Simulation summary

HfGeSiO6 (#3) by CHGNet 0.3.0 (machine-learned potential) (remark: without LO-TO splitting) -> ω_max(Γ) 1046 cm⁻¹
Al2Sc4InYN8 (#8) by DFT-PBE -> mean bond length between the Sc site and its 4 nearest neighbours 2.112 Å
ordered Cd0.5Zn0.5O (#160), at 4 GPa by DFT-PBEsol (remark: without LO-TO splitting) -> ω_max(Γ) 567 cm⁻¹
InAlPBi (Pmm2) by DFT-PBE -> softest optical mode frequency at q = 0 (negative if unstable) 47.03 cm⁻¹